Calculated properties

r²SCAN on HSE06 geometries predicts that the Al_Ge-V_O associate in rutile GeO₂ (P4₂/mnm) (charge 0, spin 1/2, about C2v symmetry, nucleus: Ge with 6 O at 1.87 to 1.91 Å, 3.42 Å from the atom with the most spin, mean of 4 alike) (remark: this charge is never the stable one; the isotropic part lacks core polarization) has an isotropic ⁷³Ge hyperfine constant of -14.2 MHz and a ⁷³Ge dipolar hyperfine constant T (A∥ = a_iso + 2T) of -0.29 MHz.
DFT-HSE06 gives Pd on Si's site in zinc-blende SiGe (F-43m) (an ordered alloy, charge +1, spin 1/2, about C3v symmetry, nucleus: Ge with 4 Si at 2.40 Å, 3.86 Å from the atom with the most spin, mean of 3 alike) (remark: sensitive to the k-mesh; the isotropic part lacks core polarization) an isotropic ⁷³Ge hyperfine constant of -8.28 MHz and a ⁷³Ge dipolar hyperfine constant T (A∥ = a_iso + 2T) of -1.94 MHz.
r²SCAN on HSE06 geometries gives S on Ge's site next to a vacancy of Ge in diamond-cubic Ge (Fd-3m) (at the measured lattice, charge -1, spin 1/2, about Cs symmetry, nucleus: Ge with 4 Ge at 2.45 to 2.46 Å, 4.33 Å from the atom with the most spin, mean of 2 alike) (remark: probably depends on the cell's size; sensitive to the k-mesh; the isotropic part lacks core polarization) an isotropic ⁷³Ge hyperfine constant of -4.36 MHz and a ⁷³Ge dipolar hyperfine constant T (A∥ = a_iso + 2T) of -1.03 MHz.
PBEsol on HSE06 geometries gives the Ge_Si-Cuᵢ associate in α-quartz SiO₂ (charge 0, spin 1/2, about C1 symmetry, nucleus: Ge with 4 O at 1.76 to 2.09 Å and 1 Cu at 2.33 Å, part of the defect, 2.33 Å from the atom with the most spin) (remark: this charge is never the stable one; the isotropic part lacks core polarization) an isotropic ⁷³Ge hyperfine constant of -386 MHz and a ⁷³Ge dipolar hyperfine constant T (A∥ = a_iso + 2T) of -7.97 MHz.